DFT results

GGA-PBE gives Mo3Sb7 (space group Im-3m) (at 2 GPa) (remark: doubtful) a density of states within about 0.4 eV of the Fermi level of 0.720 states/eV per atom.

GGA-PBE predicts that HfSi (space group Cmmm) has a lowest optical phonon at the zone centre (negative if imaginary) of 80.48 cm⁻¹.

MACE-MPA-0+D3(BJ) (machine-learned potential) gives tetragonal Bi2O2Se (space group I4/mmm) (uniaxially strained by +4.5% along [001]) an energy relative to the unstrained cell of 12.16 meV/atom and a uniaxial stress, positive in tension of 4.535 GPa.

GGA-PBE predicts that orthorhombic K7CrSb4 (space group Pmn21) has a net moment of 0.08 μB per atom.

r²SCAN predicts that monoclinic Ge4SSe2Te (space group Pm) (Pm configuration, 44% heteroatomic pairs) has a theoretical band gap of 0.78 eV.

GGA-PBE predicts that trigonal Hf2ZrBC2 (space group P3m1) (under uniaxial strain of +2% in the [0001] direction, other dimensions fixed) has a density of states within about 0.2 eV of the Fermi level of 0.237 states/eV per atom, an energy relative to the unstrained cell of 5.468 meV/atom and a uniaxial stress, positive in tension of 6.595 GPa.

HSE06@PBE predicts that alpha-Ga2O3 (at 3 GPa) has a theoretical smallest direct gap of 4.403 eV. When Ga2O3 (corundum, R-3c) at ambient pressure is measured, the smallest direct gap is 5.32 eV.

GGA-PBEsol gives trigonal ordered Cd0.5Zn0.5O (space group P3m1) (biaxially strained by -1.5% in the (0001) plane) a lattice constant a of 3.335 Å, a lattice constant c of 17.12 Å, a density of 6.339 g/cm³, a mean distance to the nearest neighbour of 2.042 Å, a shortest distance from Cd to its first shell of neighbours of 2.158 Å and a longest distance from Cd to its first shell of neighbours of 2.193 Å.

PET-MAD-S 1.6 (machine-learned potential) gives Ga4AlAs5 (space group I-4m2) an energy of formation of -0.48 eV per atom.

PBE+D3(BJ) predicts that monoclinic GaB5N3Sb3 (space group C2) has a mean electron mass of 0.53 electron masses.

GGA-PBEsol gives SrMnP2 (space group P4/nmm) (remark: not the ground state) a volume of 18.7 Å³ per atom.

GGA-PBE gives Ge2Sb2S5 (space group P-3m1) (on the lattice of Ge2Ga2S5) (remark: doubtful) a density of states within about 0.2 eV of the Fermi level of 0.048 states/eV per atom.